| Formula | Space group | Method | Mass density [g/cc] | E_hull (compound itself excluded from the hull) [meV per atom] | Crystal binding energy relative to isolated atoms [eV/atom] | Electronic density of states at the Fermi level N(EF) [per eV per atom] |
|---|---|---|---|---|---|---|
| CsCl-type MnHg | Pm-3m, No. 221 | PBE | 11.78 | 308 | 1.73 | 0.58 |